crystal	symmetry	case	method	remark	surface energy σ [J m-2]
trigonal In₃Sb₂	P3̄m1	(101̄0)-oriented surface, slab thickness = 12.7 Å	r2SCAN	-	0.38
tetragonal MgLaIrGe₂	I4̄m2	(100)-oriented surface, slab thickness = 12.5 Å	SevenNet-0 (machine-learned potential)	-	0.84
monoclinic KLiMgO₂	C2/m	(100)-oriented surface, slab thickness = 9.3 Å	MACE-MPA-0+D3(BJ) (machine-learned potential)	-	1.01
tetragonal Ba₂Ca₂SbBiS	I4mm	(100)-oriented surface, slab thickness = 13.0 Å	r2SCAN	-	0.67
tetragonal Sn₂HgBi₂	P4/mbm	(100)-oriented surface, slab thickness = 4.3 Å	HSEsol+SOC	doubtful: it includes the strain energy of another functional's geometry	0.31
tetragonal Ta₃W₂Ru	P4/mmm	(101)-oriented surface, slab thickness = 12.1 Å	MS-B86bl	doubtful: it includes the strain energy of another functional's geometry	3.37
monoclinic Pd₂AuCu₂	C2/m	(001)-oriented surface, slab thickness = 12.9 Å	PET-MAD-S 1.6 (machine-learned potential)	-	1.69
trigonal ordered Mg₀.₂₅Cd₀.₅Zn₀.₂₅Se	P3m1	(112̄0)-oriented surface, slab thickness = 8.4 Å	r2SCAN	-	0.34